Calculated properties

With HSE06 on r2SCAN geometries, we obtain for an In atom (bonded to 6 O at 2.09 to 2.25 Å) in amorphous InGaZnO₄ cooled from the melt at 3 K/ps (melt-quench model no. 1, without defects) (remark: such values missed their lab check, which had only other elements; a learned potential made the glass) an indium-115 quadrupolar coupling C_Q of 200 MHz.